Computed values

LiRhNiGa (F-43m, cubic); PET-OMat-S (machine-learned potential) (remark: without LO-TO splitting); highest phonon wavenumber at q = 0 (without LO–TO splitting) 445 cm⁻¹